Computed values

AuGaSSe [Cm] (+1% biaxial strain in the (001) plane) was studied in PBEsol+D3(BJ) (remark: doubtful), where its density of electronic states g(E) within roughly 0.2 eV on either side of the Fermi level equals 0.153 states/eV per atom.

Within DFT (PBE), Sc$_{6}$InB$_{2}$Sb [P4/mmm] is found to have a density of electronic states g(E) within roughly 0.2 eV on either side of the Fermi level of 0.295 states/eV per atom.

BiVTe4 [P2/m] (-3.6% biaxial strain in the (001) plane) was studied in DFT (PBE), where its density of electronic states g(E) within roughly 0.2 eV on either side of the Fermi level equals 0.523 states/eV per atom, its near-E$_{F}$ spin polarization equals 31.82 % and its highest spin magnetic moment among all atomic sites equals 1.065 μB.

Within DFT (PBEsol), Sc$_{3}$GaC [Pm-3m] (remark: doubtful) is found to have a density of electronic states g(E) within roughly 0.2 eV on either side of the Fermi level of 0.169 states/eV per atom.

Ag$_{3}$CuNi$_{2}$Sn$_{2}$ [P-4m2] was studied in DFT (PBE), where its density of electronic states g(E) within roughly 0.2 eV on either side of the Fermi level equals 0.433 states/eV per atom.

Within optB86b-vdW, Al2Ni [Fm-3m] is found to have a density of electronic states g(E) within roughly 0.2 eV on either side of the Fermi level of 0.433 states/eV per atom, a mean Fermi velocity ⟨v$_{F}$⟩ of 8.958 10⁵ m/s, a VRH shear modulus G of 53.22 GPa, an aggregate Young's modulus Y (VRH) of 138.4 GPa, a C11 of 189.0 GPa and a C12 of 78.28 GPa.

dimolybdenum nitride [R-3m] (-2.25% biaxial strain in the (0001) plane) was studied in DFT (LDA), where its density of electronic states g(E) within roughly 0.2 eV on either side of the Fermi level equals 0.563 states/eV per atom and its mean Fermi velocity ⟨v$_{F}$⟩ equals 4.108 10⁵ m/s.

Within vdW-DF-C09, SnSeTe [P6$_{3}$mc] (at 1 GPa) is found to have a density of electronic states g(E) within roughly 0.2 eV on either side of the Fermi level of 0.616 states/eV per atom.

CaLi$_{2}$ [Imma] was studied in DFT (LDA), where its density of electronic states g(E) within roughly 0.2 eV on either side of the Fermi level equals 0.698 states/eV per atom.

Within DFT (LDA), AlBNSb [P3m1] is found to have a density of electronic states g(E) within roughly 0.2 eV on either side of the Fermi level of 0.246 states/eV per atom.

Within DFT (r2SCAN), orthorhombic PtSi [Pnma] (-2.25% biaxial strain in the (010) plane, other dimensions held) is found to have a density of electronic states g(E) within roughly 0.2 eV on either side of the Fermi level of 0.206 states/eV per atom, a strain energy per atom of 21.56 meV/atom and an average of the two in-plane principal stresses (tension taken as positive) of -10.84 GPa.

Within DFT (PBE), NiRu [R-3m] is found to have a density of electronic states g(E) within roughly 0.2 eV on either side of the Fermi level of 1.323 states/eV per atom and a mean Fermi velocity ⟨v$_{F}$⟩ of 3.689 10⁵ m/s.

Within PW91, In$_{2}$GaAsBi$_{2}$ [P3m1] (at 2 GPa) is found to have a density of electronic states g(E) within roughly 0.2 eV on either side of the Fermi level of 0.080 states/eV per atom.

Within DFT (LDA), Cd$_{6}$As$_{3}$Bi [R-3m] is found to have a density of electronic states g(E) within roughly 0.2 eV on either side of the Fermi level of 0.418 states/eV per atom.

molybdenum diphosphide [C2/m] was studied in DFT (r2SCAN), where its density of electronic states g(E) within roughly 0.2 eV on either side of the Fermi level equals 0.209 states/eV per atom.

AlInMnNi [P4/mmm] was studied in DFT (r2SCAN), where its density of electronic states g(E) within roughly 0.2 eV on either side of the Fermi level equals 0.451 states/eV per atom, its near-E$_{F}$ spin polarization equals -6.48 % and its highest spin magnetic moment among all atomic sites equals 3.370 μB.

ordered Si$_{0.5}$Sn$_{0.5}$ [I-4m2] (at 3 GPa) was studied in DFT (r2SCAN), where its density of electronic states g(E) within roughly 0.2 eV on either side of the Fermi level equals 0.365 states/eV per atom and its mean Fermi velocity ⟨v$_{F}$⟩ equals 13.15 10⁵ m/s.

Within DFT (PBE), HfNbO4 [P-4m2] (at 20 GPa) is found to have a density of electronic states g(E) within roughly 0.2 eV on either side of the Fermi level of 0.655 states/eV per atom.

Within optB86b-vdW, Au$_{2}$CuInSn$_{4}$ [P2/m] (+2.25% uniaxial strain along [100]) is found to have a density of electronic states g(E) within roughly 0.2 eV on either side of the Fermi level of 0.433 states/eV per atom.

Within DFT (PBE), γ′-TiCo$_{3}$ (at 16 GPa) is found to have a density of electronic states g(E) within roughly 0.2 eV on either side of the Fermi level of 1.156 states/eV per atom and a mean Fermi velocity ⟨v$_{F}$⟩ of 2.599 10⁵ m/s.

Hf$_{2}$CoPt$_{3}$Si$_{4}$ [C222] was studied in DFT (PBE), where its density of electronic states g(E) within roughly 0.2 eV on either side of the Fermi level equals 0.513 states/eV per atom, its near-E$_{F}$ spin polarization equals 13.54 % and its highest spin magnetic moment among all atomic sites equals 0.731 μB.

ordered Zr$_{0.5}$Ti$_{0.5}$Si$_{2}$ [F222] (+1.2% uniaxial strain along [100]) was studied in DFT (PBE), where its density of electronic states g(E) within roughly 0.2 eV on either side of the Fermi level equals 0.358 states/eV per atom, its strain energy per atom equals 1.758 meV/atom and its uniaxial stress (tension positive) equals 3.145 GPa.

Within rSCAN, HgCdSTe [R3m] (on the lattice of HgZnSTe) is found to have a density of electronic states g(E) within roughly 0.2 eV on either side of the Fermi level of 0.020 states/eV per atom.

SnSi3 [R-3m] (on the lattice of GeSi3) was studied in DFT (PBE), where its density of electronic states g(E) within roughly 0.2 eV on either side of the Fermi level equals 0.075 states/eV per atom.